B2GP-PLYP-D3(BJ)//ωB97X-D3(BJ) predicts that gaseous WCp2H⁺ (triplet, cation of: bis(cyclopentadienyl)hydridotungsten) (remark: the singlet is spin-contaminated, so the true gap is probably about twice this) has a singlet–triplet electronic energy gap (ES − ET) of 0.26 eV.
HSE06-D3(BJ)//r2SCAN+rVV10 predicts that the etch step F2(g) → F (on a further Si and a further Si) + F (on its neighbour Si), with the surface's Si-Si parted (the first reaction of F2 near the Si-Si back bond of (*Ge)(*Si)(*SiH)SiH; Ge in place of one of the site's Si neighbours) on Si(100)-(2×1), with one H on each dimer atom (1.18 nm² cell) (remark: not checked against measurements) has a reaction energy ΔEr from the isolated reactants to the product of -5.35 eV.
ωB97X-D3(BJ) predicts that gaseous SiH3(OPh)⁻ (doublet, anion of: (phenoxy)silane) (remark: the ion is at best metastable) has a length of the shortest bond between central Si and ligand H of 1.510 Å, a longest Si–H distance from the central atom to a ligand of 1.578 Å, an internuclear separation R(Si–O) of 1.882 Å, a smallest ∠(H–Si–H) of 96 °, a largest H–Si–H bond angle of 108 ° and a smallest H–Si–O bond angle of 89 °.
r2SCAN+rVV10//rev-vdW-DF2 predicts that cyclo[CH2CH2CH2CH2CH2CH2CH2CH]* → cyclo[CH2CH2CH2CH2CH2CH2CHCH]* + H* on Si-terminated PtSi(011) (b < a < c) (remark: the same calculation in rev-vdW-DF2 missed its lab check) has a reaction barrier measured from the adsorbed reactant of 1.20 eV.
ωB97M-V//ωB97X-D3(BJ) gives the dissociation of gas-phase TeOCl⁺ into TeCl⁺ and O (remark: not checked against measurements) a dissociation energy (T = 0 K) of 3.14 eV.
DFT (r2SCAN) gives Ta4N5 [I4/m, no. 87] (r2SCAN-relaxed structure) a ⟨vF⟩ of 9.08 ×10⁵ m/s.
LAK ΔSCF on r2SCAN geometries gives an O atom (neighbours Ga at 1.88 Å (which has 3 O), Ga at 1.89 Å (4 O), In at 2.16 Å (5 O); 2.55 Å from the defect) at interstitial H (charge -1; as H on metal; nearest metals Ga at 1.6 Å, In at 2.1 Å, Zn at 2.6 Å, Zn at 3.2 Å and Zn at 3.3 Å) in amorphous InGaZnO4 (cooled at 3 K/ps) (remark: not checked against measurements; a learned potential made the glass; usually not the lowest form at this charge; includes a lasting rearrangement of the glass; without the cell's charged background, about 0.2 eV higher per unit of positive charge) an O 1s binding energy relative to the average for oxygen in the defect-free film of 0.03 eV.
PBEsol + Boltzmann transport with a constant mean free path predicts that ZnPt5P [P4/mmm, no. 123] (r2SCAN-relaxed structure) (remark: not checked against measurements) has an orbital MR (B ⊥ I, Bλ = 100 T nm, three-axis average) of 1.4 %, an orbital MR (B ⊥ I, Bλ = 1000 T nm, three-axis average) of 30 %, an orbital Δρ∥/ρ0 averaged over three axes at Bℓ = 100 T·nm of 0.39 % and an orbital Δρ∥/ρ0 averaged over three axes at Bℓ = 1000 T·nm of 11 %.
DFT (r2SCAN) predicts that a Ga atom (bonded to 4 O; 3.33 Å from the defect) at an O vacancy (charge 0; the missing O was bonded to 3 Ga; nearest metals Ga at 1.4 Å, Ga at 1.6 Å, Ga at 2.3 Å, Zn at 3.2 Å and Ga at 3.3 Å) in gallium zinc oxide (amorphous, 2 Ga per 1 Zn) (remark: not checked against measurements; a learned potential made the glass; with the core hole its sign may differ) has a Ga 1s binding energy shift in the initial-state approximation, relative to the Ga mean in the pristine film of -0.08 eV and a Ga 1s BE shift (initial state only, same atom, defective minus pristine) of 0.17 eV.
LAK predicts that a Ti vacancy in a stack of monoclinic HfO2(001) between Ti3AlC(001) electrodes (4.1 Å inside the electrode from interface 1, at a site bonded to 4 Al + 2 C, 7.5×10¹³ per cm²) (remark: one site in one model; far spins add noise; not checked against measurements) has a formation energy at the electrode's Fermi level (against hcp Ti) of 2.98 eV.
optB88-vdW//rev-vdW-DF2 gives the reaction Mo(N(CH3)2)4* → Mo(CH3NCH2)(N(CH3)2)3* + H* on Mo(110) precovered with 11.4 H per nm² (1.75 nm² cell) (remark: the same calculation in rev-vdW-DF2 missed its lab check on clean surfaces' barriers) a reaction barrier measured from the adsorbed reactant of 0.71 eV, a transition-state level on the energy profile, with the gas-phase reactant as zero of -2.24 eV and a coverage-induced shift of the transition-state energy from its clean-surface value, both relative to the gas phase of 1.29 eV.
a collision-limit estimate on CCSD(T)//PBE0-D3(BJ) gives the gas-phase reaction PH2(vinyl) → PH2 + vinyl (remark: not checked against measurements) a log10 of the upper limit to the high-pressure-limit rate constant (s⁻¹) at 200 °C of -18.2, a log10 of the upper limit to the high-pressure-limit rate constant (s⁻¹) at 300 °C of -11.8 and a log10 of the upper limit to the high-pressure-limit rate constant (s⁻¹) at 400 °C of -7.3.
ωB97X-D3(BJ) gives gaseous MoCl4(NH2)⁻ (triplet, anion of: amidotetrachloromolybdenum) a Hirshfeld charge of the molybdenum atom of 0.53 e, a Hirshfeld q_min(Cl) of -0.40 e, a max. Hirshfeld charge on one Cl atom of -0.30 e, a q_Hirshfeld(NH2 ligand) of -0.12 e, a Hirshfeld spin population on the Mo atom of 1.67 and a minimum stockholder (Hirshfeld) spin population at an individual Cl atom of 0.06.
rev-vdW-DF2 predicts that pseudomorphic Mo/Rh(100) (remark: the same calculation in r2SCAN+rVV10 missed its lab check on wetting; a layer relaxed to another structure in this method) has a film growth energy per atom for monolayer 3, referenced to the relaxed bulk metal of 0.42 eV.
LAK on r2SCAN geometries predicts that a Ga atom (bonded to 4 O; 3.93 Å from the defect) at an O vacancy holding one H (charge -1; as H on metal; the missing O was bonded to 3 Ga; nearest metals Ga at 1.6 Å, Ga at 1.8 Å, Ga at 2.1 Å, Ga at 3.4 Å and Ga at 3.6 Å) in a-InGaZnO (In:Ga:Zn = 1:3:2) (remark: such values missed their lab check; a learned potential made the glass; metals trap two of the electrons, and in HSE06 such forms are almost never as stable as charge +1) has a NQCC C_Q for Ga-71 of 13.1 MHz.
r2SCAN+rVV10//rev-vdW-DF2 gives SiCl3F on Ni-terminated δ-Ni2Si(100), indexed with b < a < c (remark: the same calculation in rev-vdW-DF2 missed its lab check) an adsorption energy, with more negative values meaning stronger binding of -1.09 eV and a formation energy relative to HF(g), SiH4(g), HCl(g) and H2(g) of -4.95 eV.
RPBE//rev-vdW-DF2 gives the loss of one H atom from adsorbed CH3NHCHCH2 to the Rh(111) surface, leaving CH3NHCCH2* and H* a reaction barrier measured from the adsorbed reactant of 0.73 eV and a transition-state level on the energy profile, with the gas-phase reactant as zero of 0.02 eV.
r2SCAN-D4//ωB97X-D3(BJ) predicts that the gas-phase dissociative electron attachment e⁻ + SiEtCl → SiEt + Cl⁻ (remark: not checked against measurements) has a reaction threshold energy from thermochemistry at 0 K of 0.94 eV.
ωB97M-V//ωB97X-D3(BJ) gives gaseous CoOBr2 (name: dibromooxocobalt) (remark: not checked against measurements; spin-contaminated) a vertical ionisation energy (VIE) of 10.74 eV.
transition-state theory on r2SCAN+rVV10 predicts that the reaction O-H* + Ru(EtCp)2 → O-Ru(EtCp)* + EtCpH (Ru(EtCp)2 = bis(ethylcyclopentadienyl)ruthenium) at a full inhibitor layer of methanesulfonic acid (bound by MeSO3H + OH* → CH3SO3* + H2O; 3.4 per nm²) on non-crystalline SiO2 with 4.1 surface OH groups per square nanometer (A = 1.45 nm², P = 10 Pa) (remark: not checked against measurements; a spectator ligand has slipped on or left its metal; one patch of a glass that a learned potential made; the slab has a lower form; with estimated vibrations) has an Arrhenius activation energy for reaction from the adsorbed state (250 °C) of 3.64 eV, a log10 of the pre-exponential factor for the reaction from the adsorbed state in s⁻¹ at 250 °C of 11.1, a log10 of the rate constant from the adsorbed state in s⁻¹ at 250 °C of -24.0, a log10 kr (reverse reaction, kr in s⁻¹) at 250 °C of 12.7 and a log10 of the reaction probability at 250 °C of -35.8.
vdW-DF2 predicts that SOCl2 adsorbed on bare TiN(100) (coverage 0.86 per nm², reacted: split into SO (on Ti) and 2 × Cl (on Ti), 2 S-Cl bonds opened) (remark: the same calculation in r2SCAN+rVV10 missed its lab check; other products may be lower) has a ΔE_ads, reactive, from the gas phase (exothermic < 0) of -6.06 eV.
DFT (r2SCAN) gives the carbon interstitial in AlOs [Pm-3m, no. 221] (energetically preferred site, C with 2 Al and 4 Os neighbors, CH4 as the C source, H2 released) (remark: not checked against measurements) a heat of solution without zero-point correction of 2.91 eV and a ZPE-corrected solution energy of 2.37 eV.
RPBE gives iridium (Ir) [Fm-3m, no. 225] (sheared along [001] on (110), cell otherwise free to relax) (remark: past the first instability in r2SCAN) a Cauchy shear stress at 14% shear strain of 30.0 GPa, a Cauchy shear stress at 17.5% shear strain of 33.6 GPa, a Cauchy shear stress at 21% shear strain of 35.4 GPa, a Cauchy shear stress at 24.5% shear strain of 35.8 GPa, a Cauchy shear stress at 26.2% shear strain of 35.2 GPa and a Cauchy shear stress at 28% shear strain of 33.3 GPa.
LAK on r2SCAN geometries gives a Zn atom (bonded to 4 O and 1 H; to 4 O without the defect; 1.84 Å from the defect) at interstitial H (charge -1; as H on metal; nearest metals Zn at 1.6 Å, Zn at 1.8 Å, Zn at 2.3 Å, Zn at 3.1 Å and In at 3.3 Å) in indium zinc oxide (amorphous, 1 In per 2 Zn) (remark: such values missed their lab check; a learned potential made the glass; usually not the lowest form at this charge; includes a lasting rearrangement of the glass) a C_Q(⁶⁷Zn) of 20.5 MHz.